Simulation summary

Calculations on Br on F's site in α-AlF3 (R-3c) with r²SCAN yield a Bader charge of the Br atom (defect charge +3) of 1.02 e, a Bader charge of the Br atom (defect charge +2) of 0.48 e, a Bader charge of the Br atom (defect charge +1) of -0.07 e and a Bader charge of the Br atom (defect charge 0) of -0.75 e.